First-principles data

DFT-PBEsol predicts that the (100) surface plane of SmCoSb₂ (P4/nmm, No. 129) (6.4 Å film) has a magnetic moment of 1.37 Bohr magnetons per atom.
rVV10 gives MnCoO₄ (C2/m, No. 12) (remark: doubtful) a magnetic moment of 0.33 Bohr magnetons per atom.
DFT-PBEsol gives Hf₃ZrMn₂GaSb₂ (Amm2, No. 38) (remark: not the ground state) a magnetic moment of 0.69 Bohr magnetons per atom.
DFT-HSE06 predicts that the (0001) surface plane of cobalt (Co) (P6/mmm, No. 191) (10.4 Å film) (remark: doubtful: the cells may be in different spin or electronic states, so their differences needn't come from the stated change) has a magnetic moment of 1.90 Bohr magnetons per atom.
PBEsol+SOC gives the (110) surface plane of Zr₅RuCo₄ (P4/mmm, No. 123) (4.5 Å film) a magnetic moment of 0.00 Bohr magnetons per atom.
DFT-HSE06 gives a (010) film of BaSr2FeO5 (about 12 Å thick (on the ordered crystal's own axes)) a magnetic moment of 0.44 Bohr magnetons per atom.
r²SCAN+rVV10 gives Hf₂FeCu (Fm-3m, No. 225) a magnetic moment of 0.08 Bohr magnetons per atom.
GAM gives a sheet of Hf3VTe8 (R-3m) (2 layers) (remark: doubtful) a magnetic moment of 0.14 Bohr magnetons per atom.
DFT-r2SCAN predicts that MnFeCu₂Te₄ (P-42m, No. 111) (remark: not the ground state) has a magnetic moment of 0.89 Bohr magnetons per atom.
DFT-HSE06 gives the (110) surface plane of Hf₂NiAg₃ (P4mm, No. 99) (9.7 Å film) a magnetic moment of 0.05 Bohr magnetons per atom.
PBEsol+U predicts that NdCoSb₂ (P4/nmm, No. 129) has a magnetic moment of 0.97 Bohr magnetons per atom.
DFT-PBEsol gives NbVMo2F12 (I4/mmm) (remark: not the ground state; doubtful: two programs disagree under PBEsol) a magnetic moment of 0.44 Bohr magnetons per atom.
DFT-HSE06 predicts that the (10-11) surface plane of CoPt₂O₆ (P-31m, No. 162) (12.0 Å film) has a magnetic moment of 0.44 Bohr magnetons per atom.
DFT (LDA) gives L21 PrAu₂In a magnetic moment of 0.52 Bohr magnetons per atom.
DFT-PBEsol predicts that a (110) film of FeCo5Al4 (about 8 Å thick, with Zn for the outermost Al) has a magnetic moment of 0.56 Bohr magnetons per atom.
DFT-r2SCAN predicts that the (001) surface of Nb6Mn5Ru (Immm) (6.5 Å film) has a magnetic moment of 0.66 Bohr magnetons per atom.